Calculated properties

Task: estimate the BLYP result for LaSb2B2N (I4/mmm, #139) (remark: doubtful: it includes the strain energy of another functional's geometry).
Answer: formation energy from the elements -0.06 eV/atom

Q: What does DFT (PBEsol) give for ZnZrIrNi (F-43m, #216) (fixed MgZrIrNi cell) (remark: without LO-TO splitting)?
A: The highest phonon wavenumber at q = 0 (without LO–TO splitting) is 198 1/cm.

Task: estimate the rVV10 result for ZrPtSe2Te2 (P3m1) (-0.75% uniaxial strain along [11-20]) (remark: without LO-TO splitting).
Answer: highest phonon wavenumber at q = 0 (without LO–TO splitting) 224 1/cm

Task: estimate the r2SCAN meta-GGA result for CsBaAs (P4/nmm, #129).
Answer: effective mass of electrons 0.30 m0

Task: estimate the MACE-MPA-0 (machine-learned potential) result for MgCdZn5O7 (R3m, #160).
Answer: polycrystalline shear modulus in the Voigt-Reuss-Hill approximation 36.64 GPa, E_VRH 99.56 GPa, C11 179.0 GPa, C12 87.32 GPa, C13 79.39 GPa and C33 208.6 GPa

Q: What does r2SCAN meta-GGA give for Ti5WCu2 (I4/mmm, #139)?
A: The formation energy from the elements is -0.03 eV/atom.

Q: What does r2SCAN+D3(BJ) give for Al4Te3SeAt4 (P1)?
A: The min. optical phonon freq. at Γ (imag. as negative) is 22.94 1/cm.

Task: estimate the r2SCAN+rVV10 result for NbNiPd (I4mm).
Answer: electronic density of states near the Fermi level (within about 0.2 eV) 0.576 states/eV per atom and mean carrier speed at the Fermi energy 3.625 10⁵ m/s